Simulation summary

| compound | case | method | remark | mean adsorption energy per N atom (N taken from gaseous NH3 minus 3/2 H2, negative if exothermic) [eV] |
|---|---|---|---|---|
| stepped Rh(211) with an adsorbed layer of atomic N | N at a coverage of 9.9 × 10¹⁸ atoms m⁻² | rev-vdW-DF2 | this method missed its lab check on pure metals; metastable, as a structure with two adatoms bonded lies lower | 0.85 |